Calculations on Co_Ga in wurtzite gallium(III) nitride (space group #186) (charge 0, spin 2, about Cs symmetry, nucleus: Ga with 4 N at 1.94 to 1.95 Å, 3.18 Å from the atom with the most spin, mean of 2 alike, the higher in isotropic coupling's size of 2 such) with r2SCAN on HSE06 geometries (remark: the isotropic part lacks core polarization; in a test radical the isotropic part was over 25% off the all-electron value) yield an isotropic ⁶⁹Ga hyperfine coupling a of 6.45 MHz and an axial ⁶⁹Ga hyperfine coupling b (A∥ = a + 2b) of 1.56 MHz.